Si: silicon with 1 B and 2 O added, and 2 Si removed, in charge state −1, structure 98fe22 | PBEsol | energy from the start -0.78 eV
HfO2: monoclinic HfO2 with 1 O and 4 H added, in charge state +2, structure 4fa5c3 | PBEsol | energy from the start 0.50 eV